Simulation summary

Task: estimate the DFT (PBEsol) result for ordered PdTe0.25S1.75 [R3, rhombohedral].
Answer: near-Fermi-level density of states (DOS, window half-width ≈ 0.4 eV) 0.547 states/eV per atom

Q: What does DFT (PBE) give for Ta substituting for Hf in Hf2WTiO8 [Cmmm] (1 in 4) (remark: doubtful: the cells may differ in a second way, such as a distortion that only some of them made, so their differences needn't come from the stated change)?
A: The near-Fermi-level density of states (DOS, window half-width ≈ 0.4 eV) is 0.470 states/eV per atom.

Task: estimate the DFT (PBE) result for the point defect Sn_Al in MgCu2-type Al2Ca (site fraction 1/16).
Answer: near-Fermi-level density of states (DOS, window half-width ≈ 0.4 eV) 0.490 states/eV per atom

Q: What does r2SCAN+rVV10 give for the point defect Cl_S (next to 1 Mo and 2 W) in Mo2WTaS8 [Pmm2, orthorhombic] (site fraction 1/16)?
A: The near-Fermi-level density of states (DOS, window half-width ≈ 0.4 eV) is 0.296 states/eV per atom.

Q: What does r2SCAN meta-GGA give for Ti3WN4 [P-3m1, trigonal]?
A: The near-Fermi-level density of states (DOS, window half-width ≈ 0.4 eV) is 0.400 states/eV per atom.

Task: estimate the DFT (PBE) result for S substituting for P in Cu3Zn3P4 [P-43m] (12.5% S).
Answer: near-Fermi-level density of states (DOS, window half-width ≈ 0.4 eV) 0.367 states/eV per atom

Q: What does r2SCAN meta-GGA give for the point defect Zr_Nb in A15 SnNb3 (doped with 16.7% zirconium) (remark: doubtful: the average over energy may be far from the value at the Fermi level itself, and can even change the other way)?
A: The near-Fermi-level density of states (DOS, window half-width ≈ 0.4 eV) is 1.152 states/eV per atom.

Q: What does WC give for the point defect Na_Ca in tr6-CaSi2 (site fraction 1/8)?
A: The near-Fermi-level density of states (DOS, window half-width ≈ 0.4 eV) is 0.174 states/eV per atom.